First-principles data

- interstitial H near the SiO2 interfaces with the +c and −c polar faces of 4H-SiC (interface model 3), 2.3 Å into the 4H-SiC from interface 2, the C face, (000-1), of 4H-SiC against SiO2, bonded to 1 C at charge +1, bonded to 3 Si at charge -1: hybrid DFT (HSE06) (remark: one site in one model) net spin moment (charge state 0) 1 μB, length of the H atom's shortest bond, to C (charge state 0) 1.087 Å, intrinsic atomic orbital (IAO) charge of the H atom (charge state 0) 0.15 e, largest Hirshfeld spin of one atom, on Si (charge state 0) 0.47 μB
- a Si dangling bond (backed by two Si and one Ge) with N in place of the Si near the interface of HfO2/SiO2 on Si0.5Ge0.5(001) strained to Si, 0.6 Å into the Si0.5Ge0.5 from interface 1, the upper (001) face of Si0.5Ge0.5 against SiO2: hybrid DFT (HSE06) (remark: one site in one model) net spin moment (charge state -1) 1 μB, length of the N atom's shortest bond, to Si (charge state -1) 1.715 Å, intrinsic atomic orbital (IAO) charge of the N atom (charge state -1) -1.03 e, largest Hirshfeld spin of one atom, on Ge (charge state -1) 0.33 μB
- O vacancy with added Cl near the Al2O3/Si(001) interface, depth 0.2 Å into a-Al2O3 above interface 1, the upper Si(001) face: hybrid DFT (HSE06) (remark: one site in one model) net spin moment (charge state +1) 0.00 μB, length of the Cl atom's shortest bond, to Si (charge state +1) 2.168 Å, intrinsic atomic orbital (IAO) charge of the Cl atom (charge state +1) -0.18 e
- interstitial O at the interfaces of SiO2 on both polar surfaces of GaN, 6.2 Å into the amorphous SiO2 from interface 1, the Ga face, (0001), of GaN against SiO2, bonded to 1 O + 1 Si at charge +1, bonded to 1 Ga + 1 Si at charge -2: hybrid DFT (HSE06) (remark: one site in one model; its depth differs with its charge) net spin moment (charge state -1) 1 μB, length of the O atom's shortest bond, to Si (charge state -1) 1.666 Å, intrinsic atomic orbital (IAO) charge of the O atom (charge state -1) -0.73 e, largest Hirshfeld spin of one atom, on O (charge state -1) 0.64 μB